tetragonal Eu$_5$Si$_3$H (I422, #97)
functional: DFT-r2SCAN
formation enthalpy: -0.62 eV atom⁻¹